Relaxed structures from a DFT study of Sn on Zn's site next to interstitial H in ZnO (P63mc)

They can include metastable forms and reference structures, such as a clean host or a free molecule. Learned potentials proposed many of the starting structures, and made any amorphous part.

A periodic cell (HO70SnZn69, charge +1), relaxed in HSE06:
141
Lattice="0 11.2562 -5.221 8.1234 -8.4421 -5.221 -8.1234 -8.4421 -5.221" pbc="T T T"
O -0.035 -9.506 -13.702
O 0.004 -3.671 -13.659
Sn 1.624 -4.853 -13.086
Zn -1.643 -4.694 -13.051
Zn -3.239 -1.884 -13.073
Zn -0.135 -7.639 -13.025
Zn -0.007 -1.782 -13.024
Zn 3.256 -1.783 -13.024
O 0.003 -13.127 -11.073
O -1.623 -10.319 -11.074
O 1.625 -10.32 -11.073
O -3.239 -7.494 -11.077
O 0.009 -7.503 -11.081
O 3.24 -7.504 -11.08
O -1.6 -4.693 -11.075
O -3.21 -1.905 -11.088
O 0.003 -1.845 -11.053
O 3.246 -1.846 -11.053
O -4.829 0.893 -11.135
O -1.619 0.947 -11.07
O 4.868 0.947 -11.07
O 1.625 0.95 -11.067
O 1.624 -4.602 -11.005
Zn -6.499 1.82 -10.673
Zn -0.014 -14.99 -10.477
Zn -3.244 -3.773 -10.45
Zn -4.828 -0.986 -10.489
Zn -3.253 1.868 -10.467
Zn 6.502 1.868 -10.467
Zn -1.627 -12.191 -10.445
Zn 1.625 -12.193 -10.44
Zn 0 -9.393 -10.44
Zn -1.623 -6.564 -10.435
Zn 1.625 -6.566 -10.43
Zn -0.047 -3.693 -10.391
Zn 3.296 -3.693 -10.391
Zn -1.629 -0.919 -10.435
Zn 1.624 -0.911 -10.417
Zn 4.878 -0.919 -10.435
Zn 0.003 1.885 -10.442
Zn 3.246 1.885 -10.442
H -6.498 0.061 -9.071
O -6.499 0.991 -8.803
O -1.632 -12.171 -8.463
O 1.625 -12.162 -8.458
O -3.238 -9.371 -8.476
O 0.002 -9.37 -8.463
O 3.248 -9.37 -8.463
O -4.87 -6.584 -8.454
O -1.616 -6.576 -8.459
O 1.625 -6.555 -8.469
O 4.866 -6.576 -8.459
O -6.499 -3.809 -8.471
O -3.231 -3.8 -8.469
O 6.481 -3.799 -8.469
O -4.839 -1.064 -8.481
O -1.623 -0.936 -8.452
O 4.872 -0.936 -8.452
O -3.258 1.875 -8.471
O 0.002 1.88 -8.458
O 3.247 1.88 -8.458
O 6.507 1.874 -8.47
O -1.633 4.679 -8.463
O 1.625 4.686 -8.457
O 4.883 4.679 -8.463
O -0.006 -3.74 -8.429
O 3.256 -3.74 -8.429
O 1.624 -0.928 -8.439
O -4.879 4.77 -8.438
Zn -4.847 -10.342 -7.896
Zn -1.635 6.558 -7.852
Zn -1.625 -10.299 -7.834
Zn 1.624 -10.288 -7.826
Zn 4.874 -10.3 -7.834
Zn -3.242 -7.509 -7.837
Zn 0.007 -7.502 -7.828
Zn 3.243 -7.502 -7.829
Zn -4.864 -4.709 -7.843
Zn -1.614 -4.712 -7.819
Zn 1.625 -4.681 -7.832
Zn 4.864 -4.712 -7.819
Zn -6.499 -1.965 -7.823
Zn -3.207 -1.942 -7.834
Zn 0.004 -1.861 -7.811
Zn 3.245 -1.861 -7.811
Zn 6.457 -1.941 -7.834
Zn -4.739 0.803 -7.803
Zn -1.609 0.941 -7.838
Zn 1.625 0.949 -7.822
Zn 4.858 0.941 -7.838
Zn -3.231 3.748 -7.83
Zn 0.003 3.754 -7.836
Zn 3.247 3.754 -7.836
Zn 1.625 6.562 -7.84
O -4.877 -4.685 -5.852
O 1.625 -4.693 -5.853
O -3.251 -1.878 -5.853
O -1.635 0.947 -5.856
O -3.274 3.749 -5.855
O -0.005 3.747 -5.852
O 3.254 3.747 -5.852
O -1.664 6.538 -5.867
O -0.045 9.336 -5.914
O -6.498 -7.521 -5.828
O -3.256 -7.506 -5.843
O 0.003 -7.5 -5.849
O 3.247 -7.5 -5.849
O 6.506 -7.506 -5.843
O -1.631 -4.697 -5.841
O 4.881 -4.697 -5.84
O -0.002 -1.873 -5.83
O 3.251 -1.873 -5.83
O 1.625 0.939 -5.837
O 1.625 6.565 -5.847
Zn -4.86 -6.548 -5.256
Zn -0.046 7.457 -5.268
Zn -1.621 -6.572 -5.226
Zn 1.625 -6.563 -5.219
Zn 4.87 -6.572 -5.227
Zn 0 -3.76 -5.236
Zn 3.25 -3.76 -5.236
Zn -3.248 -3.749 -5.224
Zn -4.874 -0.952 -5.219
Zn -1.633 -0.93 -5.236
Zn 1.625 -0.936 -5.215
Zn 4.882 -0.929 -5.236
Zn -3.251 1.878 -5.214
Zn -0.004 1.873 -5.224
Zn 3.253 1.874 -5.223
Zn -1.631 4.67 -5.229
Zn 1.625 4.681 -5.234
O -0.005 -3.779 -3.253
O 3.254 -3.779 -3.253
O -1.637 -0.929 -3.255
O -3.243 -3.73 -3.242
O 1.625 -0.95 -3.22
O -0.004 1.858 -3.234
Zn -0.028 -1.9 -2.675
Zn -1.632 0.933 -2.616
Zn 1.624 0.935 -2.634
Zn -0.01 3.733 -2.622

A periodic cell (HO70SnZn69, charge +1), relaxed in DD-r2SCAN (23.1% exact exchange):
141
Lattice="0 11.1744 -5.1763 8.0644 -8.3808 -5.1763 -8.0644 -8.3808 -5.1763" pbc="T T T"
O -0.041 -9.45 -13.587
O 0.011 -3.643 -13.539
Sn 1.612 -4.825 -12.973
Zn -3.214 -1.871 -12.964
Zn -0.126 -7.592 -12.923
Zn -1.627 -4.66 -12.944
Zn -0.006 -1.767 -12.913
Zn 3.231 -1.768 -12.913
O 0.002 -13.03 -10.978
O -1.612 -10.244 -10.979
O 1.612 -10.244 -10.98
O -3.214 -7.438 -10.983
O 0.012 -7.448 -10.991
O 3.213 -7.449 -10.99
O -1.584 -4.66 -10.983
O -3.182 -1.895 -10.995
O 0.004 -1.829 -10.957
O 3.221 -1.829 -10.957
O -4.791 0.883 -11.043
O -1.606 0.942 -10.975
O 1.612 0.945 -10.972
O 4.831 0.942 -10.975
O 1.612 -4.561 -10.91
Zn -6.452 1.804 -10.588
Zn -0.013 -14.879 -10.387
Zn -1.615 -12.101 -10.357
Zn 1.612 -12.102 -10.353
Zn 0 -9.323 -10.355
Zn -1.607 -6.517 -10.35
Zn -3.217 -3.749 -10.363
Zn -4.787 -0.982 -10.402
Zn -3.23 1.854 -10.38
Zn 0.003 1.872 -10.353
Zn 3.222 1.872 -10.353
Zn 6.455 1.855 -10.38
Zn 1.613 -6.513 -10.343
Zn -0.048 -3.663 -10.301
Zn 3.272 -3.663 -10.302
Zn -1.617 -0.911 -10.346
Zn 1.612 -0.902 -10.327
Zn 4.841 -0.911 -10.347
H -6.452 0.033 -9.026
O -6.452 0.954 -8.749
O -1.62 -12.083 -8.391
O 1.612 -12.071 -8.387
O -3.213 -9.302 -8.403
O 0.002 -9.301 -8.392
O 3.223 -9.301 -8.392
O -4.835 -6.538 -8.381
O -1.603 -6.53 -8.388
O 1.613 -6.505 -8.396
O 4.828 -6.53 -8.388
O -6.452 -3.786 -8.399
O -3.205 -3.777 -8.398
O 6.43 -3.777 -8.398
O -0.006 -3.71 -8.354
O 3.231 -3.71 -8.353
O -4.799 -1.069 -8.411
O -1.611 -0.928 -8.378
O 1.612 -0.919 -8.364
O 4.835 -0.928 -8.378
O -3.24 1.86 -8.399
O 0.001 1.867 -8.385
O 3.224 1.867 -8.385
O 6.465 1.86 -8.399
O -1.624 4.643 -8.391
O 4.849 4.643 -8.391
O -4.851 4.738 -8.363
O 1.612 4.653 -8.383
Zn -4.81 -10.268 -7.833
Zn -1.612 -10.224 -7.769
Zn 1.612 -10.212 -7.761
Zn 4.837 -10.224 -7.769
Zn -3.217 -7.454 -7.77
Zn 0.009 -7.447 -7.763
Zn 3.217 -7.448 -7.763
Zn -4.828 -4.675 -7.778
Zn -1.6 -4.681 -7.752
Zn 4.825 -4.681 -7.752
Zn 1.613 -4.646 -7.765
Zn -6.452 -1.954 -7.76
Zn -3.179 -1.933 -7.768
Zn 6.403 -1.933 -7.768
Zn -1.602 0.937 -7.774
Zn 1.612 0.945 -7.754
Zn 4.826 0.937 -7.774
Zn -3.212 3.721 -7.768
Zn 0.001 3.728 -7.77
Zn 3.224 3.728 -7.77
Zn -1.626 6.51 -7.788
Zn 1.612 6.515 -7.772
Zn 0.004 -1.845 -7.743
Zn 3.22 -1.845 -7.743
Zn -4.713 0.789 -7.747
O -0.048 9.264 -5.867
O -6.452 -7.466 -5.776
O -3.234 -7.45 -5.791
O 0.003 -7.444 -5.798
O 3.222 -7.444 -5.799
O 6.459 -7.45 -5.791
O -1.62 -4.663 -5.789
O 1.613 -4.658 -5.802
O 4.845 -4.663 -5.789
O -4.842 -4.65 -5.802
O -3.228 -1.863 -5.802
O -0.002 -1.858 -5.776
O 3.227 -1.858 -5.776
O -1.625 0.943 -5.807
O 1.612 0.933 -5.784
O -3.255 3.721 -5.807
O -0.006 3.721 -5.801
O 3.23 3.721 -5.801
O -1.658 6.486 -5.819
O 1.612 6.52 -5.794
Zn -4.826 -6.499 -5.211
Zn -1.609 -6.525 -5.184
Zn 1.613 -6.514 -5.174
Zn 4.834 -6.525 -5.184
Zn -3.225 -3.721 -5.181
Zn -0.001 -3.732 -5.193
Zn 3.226 -3.732 -5.193
Zn -4.84 -0.943 -5.178
Zn -1.623 -0.92 -5.193
Zn 1.612 -0.927 -5.168
Zn 4.847 -0.92 -5.193
Zn -3.233 1.863 -5.174
Zn -0.005 1.861 -5.179
Zn 3.23 1.861 -5.179
Zn -1.623 4.632 -5.187
Zn 1.612 4.648 -5.192
Zn -0.052 7.399 -5.226
O -0.006 -3.754 -3.224
O 3.231 -3.754 -3.224
O -3.22 -3.702 -3.215
O -1.627 -0.921 -3.227
O 1.612 -0.943 -3.188
O -0.005 1.843 -3.205
Zn -0.03 -1.887 -2.657
Zn -1.622 0.927 -2.594
Zn 1.612 0.93 -2.61
Zn -0.012 3.706 -2.602
